First-principles data

r²SCAN+rVV10 run on Fm-3m BaO(100) covered by C2/c Ta2O5(110) finished: work of separation per unit area = 1.61 J/m², minimum distance across the interface d_min = 1.92 Å, interfacial dipole energy = 2.54 eV
HSE06 + SOC run on interface of AlxGa1−xSb (x = 0.25) with InxGa1−xAs (x = 0.8125), coherently strained to (001)-oriented InAs finished: conduction band offset ΔEc (positive if lower in the first layer) = -1.083 eV, valence band offset ΔEv (positive if lower in the second layer) = 0.448 eV, theoretical bandgap of the first layer = 0.898 eV, theoretical bandgap of the second layer = 0.262 eV